Calculated properties

formula, space group, theory, shear modulus [GPa], Young's modulus [GPa], observed
HfTa9O25, P-1, r2SCAN meta-GGA, 71, 179, -
AcSCl, Pbca, r2SCAN+rVV10, 19, 49, -
Mn5Co6Si, Immm, r2SCAN meta-GGA, 128, 321, -
Ca3Pd15Bi2, P-6m2, r2SCAN meta-GGA, 37, 100, -
MoSiSb, P4/nmm, r2SCAN meta-GGA, 69, 178, -
ScAl7N8, Cm, r2SCAN meta-GGA, 109, 276, -
BeSb2, C2/c, r2SCAN+rVV10, 38, 92, -
Al4TiO8, C2/m, r2SCAN meta-GGA, 104, 263, -
Ba2Nb2O5N, Pm, r2SCAN meta-GGA, 105, 264, -
KLaTe2, R-3m, r2SCAN+rVV10, 17, 43, -
HfCoCuSn, F-43m, r2SCAN meta-GGA, 48.3, 131, -
Ti3Ru6AlSi2, Immm, r2SCAN meta-GGA, 126, 323, -
AgCu5Ge5BO18, P1, r2SCAN+U, 27, 71, -
Pt4Bi3Sb5, R3, r2SCAN meta-GGA, 54, 138, -
InAsSe3, P21/m, r2SCAN+rVV10, 19, 49, -
Ta2Ru4SnGe, P-3m1, r2SCAN meta-GGA, 65, 178, -
Cu3Pb, P4/nmm, r2SCAN meta-GGA, 17, 48, -
AuCrTe4, P21/c, r2SCAN meta-GGA, 24, 62, -
spinel FeV2O4, -, r2SCAN meta-GGA, 68, 182, -
UReB4, Pbam, r2SCAN meta-GGA, 216, 504, -
alpha-quartz germanium dioxide, P3221, r2SCAN meta-GGA, 27, 67, "GeO2 (amorphous, vitreous): shear modulus = 18.9 GPa (77 K), Young's modulus = 43.3 GPa (298 K)"
NH4RbCd2F6, Pmn21, r2SCAN+rVV10, 23, 62, -
Sm5NiBi2, Pbam, r2SCAN meta-GGA, 31, 78, -
ScGaO3, P63cm, r2SCAN meta-GGA, 92, 239, -
CaCd3Sb4O14, R-3m, r2SCAN+rVV10, 97, 247, -
Ti2Ru2Au2Al, I4/mmm, r2SCAN meta-GGA, 86, 226, -
CaNi(CO3)2, R-3, r2SCAN+U+rVV10, 48, 127, -
Li8Cd2As2Se3, R-3m, r2SCAN+rVV10, 29, 71, -
LiNi2Al, Fm-3m, r2SCAN meta-GGA, 62, 161, -
BaLaY4O8, P21/m, r2SCAN meta-GGA, 66, 169, -
KBiTe2, Fd-3m, r2SCAN+rVV10, 18, 46, -
RbLa4As2Te3, P63/mmc, r2SCAN meta-GGA, 25, 63, -